Calculated properties

1. MgZrSe$_{2}$(11$\bar{2}$0) (P6$_{3}$/mmc, No. 194), film thickness 9.3 Å: HISS calculated energy gap 0.17 eV
2. aluminum antimonide(001) (P4$_{2}$/mnm, No. 136), film thickness 10.9 Å: HISS+SOC calculated energy gap 1.34 eV [expt.: bulk AlSb (F-43m): band gap = 1.58 eV (indirect)]
3. CaYCu$_{2}$Ge$_{2}$ (P$\bar{3}$m1, No. 164): HISS calculated energy gap 0.00 eV
4. CsNaCd2Sb2 (P-3m1), (11-20) surface, 9.7 Å film: HSE06 calculated energy gap 1.14 eV